Computed values

Within r2SCAN, uranyl difluoride (R-3m) is found to have a directional harmonic mean hole mass ⟨1/mh*⟩⁻¹ of 4.082 m_0.